First-principles data

| crystal | symmetry | method | remark | LO phonon at Γ [cm⁻¹] | experiment |
|---|---|---|---|---|---|
| spinel zinc gallate | Fd-3m | revPBE | the highest of several | 611 | - |
| corundum-type Ta2Mg4O9 | P-3c1 | r2SCANh | the highest of several in any direction | 821 | - |
| potassium lead chloride (KPb2Cl5) | P2_1/c | revPBE | the highest of several in any direction | 214 | - |
| manganese(II,III) oxide (Mn3O4) | I4_1/amd | BLYP | the highest of several in any direction | 608 | - |
| inverse spinel nickel ferrite | Imma | r2SCAN+D3 | D3 may have made this false; the highest of several in any direction; with HSE06's ε∞ | 711 | - |
| aluminum nitride (AlN) | - | B3LYP | the highest of several in any direction | 922 | zone-centre LO phonon 888 cm⁻¹ (wurtzite, A1, zero-pressure intercept of linear pressure fit, Raman scattering) |
| ilmenite nickel titanate | - | DFT-r2SCAN | the highest of several in any direction; with HSE06's ε∞ | 799 | - |
| gallium nitride (GaN) | - | r2SCAN+D4 | the highest of several in any direction | 747 | zone-centre LO phonon 746 cm⁻¹ (wurtzite, E1 (E perpendicular to c)) |